Compound, Symmetry, Method, Result
monoclinic Ti3N4, #12, PBEsol, Hill shear modulus 141.7 GPa; VRH Young's modulus 351.2 GPa; polycrystalline Poisson's ratio ν (Hill average) 0.240; polycrystalline P-wave velocity 9.549 km s⁻¹; isotropic aggregate VS 5.587 km s⁻¹
tetragonal KZn2AlO4, #121, HSE06, enthalpy of formation -1.99 eV atom⁻¹